DFT results

Calculations on lithium tetrahydroborate (LiBH4) (Ama2) with HSE06 yield a computed width of the largest electronic gap close to EF of 6.850 eV and a computed HOMO-LUMO gap of 6.850 eV.
With MACE-MPA-0 (machine-learned potential), we obtain for a (100)-oriented surface of Sc-In-Al compound Sc5In2Al (I4/mmm) (thickness t = 8.9 Å) an E_surf of 1.07 J m-2.
With PBEsol, we obtain for a (111)-oriented L12 PdCo3 surface (thickness t = 6.2 Å) a DOS within ~0.2 eV of EF of 1.139 states/eV per atom, a spin polarization around the Fermi energy of -75.08 % and a largest local spin magnetic moment μ_spin of 1.761 μB.
With HSE06, we obtain for a (100)-oriented surface of niobium nickel silicide NbNiSi2 (P4/nmm) (thickness t = 8.9 Å) a DOS within ~0.2 eV of EF of 0.287 states/eV per atom, a spin polarization around the Fermi energy of -12.09 % and a largest local spin magnetic moment μ_spin of 0.605 μB.
With optB88-vdW+SOC, we obtain for Cu2Sb-type manganese aluminum germanide a DOS within ~0.4 eV of EF of 0.527 states/eV per atom, a largest local spin magnetic moment μ_spin of 2.062 μB and a maximum absolute local orbital moment of 0.023 μB. Measurements on it find an ordered moment of 1.7 μB (Cu2Sb type, for Mn, M(I) site).
With HSE06, we obtain for a (100)-oriented BiMnS2Br surface (C2/m) (thickness t = 12.5 Å) (remark: not the ground state) a magnetic moment per atom of 1.00 μ_B/atom.
With r²SCAN+rVV10, we obtain for the neutral point defect V_F (site 3 of 3) in rubidium beryllium fluoride RbBeF3 (P212121) (pure-element reservoirs, 40-atom supercell) a defect formation enthalpy ΔHf of 7.13 eV.
With r2SCAN, we obtain for Sn substituting for Si in orthorhombic MgSiN2 (Pna21) (1 in 8) a substitutional energy of 4.17 eV.